{"formula": "hexagonal K₁₄Cd₉Tl₂₁", "sg": "P6̄2m", "xc": "DFT-r2SCAN", "DOS(E_F) [per eV per atom]": 0.17}
{"formula": "orthorhombic Ca₂Au₃Ga₅", "sg": "Ibam", "xc": "DFT-r2SCAN", "DOS(E_F) [per eV per atom]": 0.38}